Computed values

| crystal | symmetry | method | remark | result |
|---|---|---|---|---|
| Cu2BeSiTe4 | I-42m | AMSET without the carriers' screening of phonons (r2SCAN's bands fitted to HSE06's, with spin-orbit coupling) | - | μ<sub>h</sub> (AMSET, 300 K) 803 cm2/V·s; p-type PF_max (AMSET, 300 K) 16.2 μW/(cm K²); Seebeck coefficient calculated with AMSET at room temperature and a hole concentration of 10¹⁹ cm⁻³ 186 μV K⁻¹; peak p-type ZT at room temperature with an assumed lattice thermal conductivity 0.27; AMSET-calculated p-type mobility at room temperature along the axis with the second-highest mobility 869 cm2/V·s; intrinsic hole–polar-phonon scattering rate at room temperature 5.6 per ps |
| tetragonal Ti<sub>2</sub>ZnAl | P4/mmm | r2SCAN | - | net spin moment 0.00 μB/atom |
| trigonal HgSb<sub>2</sub> | P-3m1 | linear response in r2SCAN | - | electron-phonon coupling constant λ (r2SCAN) 0.78 |
| Sr3(AsO4)2 | R-3m | r2SCAN | - | density ρ 4.96 g/cm3; decomposition energy ΔE<sub>d</sub> (compound minus competing phases) -162 meV/atom; cohesive energy 5.12 eV/atom |
| monoclinic Zn<sub>3</sub>TeS<sub>2</sub> | Cc | r2SCANh | - | formation energy per atom -0.85 eV/atom |
| In4Te3 | Pnnm | r2SCAN | - | density ρ 6.02 g/cm3; decomposition energy ΔE<sub>d</sub> (compound minus competing phases) 13 meV/atom; cohesive energy 2.74 eV/atom |
| tetragonal KCaAg<sub>2</sub>Te<sub>4</sub> | I4mm | r2SCAN+rVV10 | - | net spin moment 0.00 μB/atom |
| cubic Hf<sub>3</sub>Al<sub>3</sub>N | Fd-3m | r2SCAN | without scattering by electrons; metallic, and in good metals electrons carry most of the heat; the lattice part leaves out scattering by electrons, so may be too high | r2SCAN phonon thermal conductivity in the a direction at room temperature from Boltzmann transport theory 6.21 W/(m K); κ<sub>ph</sub>(300 K) parallel to b from the Peierls–Boltzmann equation at the r²SCAN level 6.21 W/(m K); c-axis lattice thermal conductivity at room temperature from the Boltzmann transport equation with r2SCAN 6.21 W/(m K); average LTC at room temperature excluding isotope scattering, from r2SCAN Boltzmann transport calculations 6.28 W/(m K); highest principal lattice thermal conductivity (LTC) at room temperature from an r2SCAN phonon BTE calculation 6.21 W/(m K) |